Simulation summary

With PET-OMat-S (machine-learned potential), we obtain for BaNi₂GeAs (C2/m) (C2/m chemical order, 56% hetero-pairs) a ΔE relative to the C2/m ordered structure (44% unlike pairs) of -3.730 meV per atom.